First-principles data

Crystal; System; Method; Remark; Binding energy (W(Hf)′ + Oᵢ′′ → (W(Hf)–Oᵢ)′′′, > 0 is attractive) [eV]
baddeleyite-type HfO₂; tungsten-oxygen pair (W(Hf)–Oᵢ); HSE06 hybrid DFT; the host may rearrange around W_Hf–O_i(-3); 0.01